Compound, Case, Theory, Remark, Result
gas-phase dissociation 4-CF3C6H4NH2 → C7H6F2N (SMILES Nc1ccc([C](F)F)cc1) + F, parent molecule: 4-(trifluoromethyl)aniline, B2GP-PLYP-D3(BJ)//ωB97X-D3(BJ), not checked against measurements; spin-contaminated, bond dissociation energy D_0 5.13 eV
isolated Al⁰–Pt⁰ atom pair, "lowest electronic state found, unrestricted calculation", scalar-relativistic CCSD(T), unlike r2SCAN's, difference between the numbers of majority- and minority-spin electrons at 1 Å 1
film of SiO2 on (001) Si0.75Ge0.25 fully strained to Si, Si atom (bonded to 3 O at 1.62 to 1.65 Å and 1 Si at 2.51 Å; 1.3 Å from the defect's centre; 5.3 Å into the amorphous SiO2 from the interface) at an O vacancy (charge 0; 4.5 Å into the amorphous SiO2 from the interface) in a stack, HSE06, one small model of the interface; the alloy is an ordered stand-in, ground-state IAO charge of Si 1.42 e
freestanding (110)-oriented tetragonal HfO2 (P42/nmc) thin film with a thickness of 6 cation layers, "top and bottom surfaces each with 2 H2O added per 26 Å², Miller indices of the 3.6 × 3.6 × 5.2 Å cell", one-shot HSE06 on r2SCAN+rVV10 orbitals and geometries, not checked against measurements; it may have no barrier to the lower form; only metastable, energy with respect to the bulk monoclinic (P21/c) phase and isolated H2O at 0 K 118.8 meV per cation
CH3N(C)CH2* → CH3N(C)CH* + H* on Ni(111), -, r2SCAN+rVV10//rev-vdW-DF2, the same calculation in rev-vdW-DF2 missed its lab check, Ea from the adsorbed reactant 0.74 eV
methyl-terminated OSG (SiCOH) with Me/Si ≈ 0.67 (Si27C18O45H54 cell), "one Ne atom, site of lowest insertion energy in one supercell, nearest atom of the unperturbed glass 2.84 Å from its center, tightest contact Ne–H 2.85 Å", r2SCAN on r2SCAN+rVV10 geometries, not checked against measurements; the glass is a bond-switching model, incorporation energy relative to the isolated gas species (negative if bound) -0.06 eV
dissociative electron attachment to gas-phase ReI2 yielding ReI⁻ + I, -, B2GP-PLYP-D3(BJ)//ωB97X-D3(BJ), not checked against measurements, "Eth (thermochemical, 0 K) 1.57 eV"
single Al atom on suspended single-layer 1T-PtS2 with one V_S in the top face, -, r2SCAN+rVV10, this method missed its lab check; a lower state that displaces an atom of the sheet isn't counted, E_sheet + E_free atom − E_sheet+atom at the most stable site 4.17 eV; energy at the most stable site relative to bulk Al -0.43 eV; energy relative to an adatom on the pristine sheet at its deepest site -2.33 eV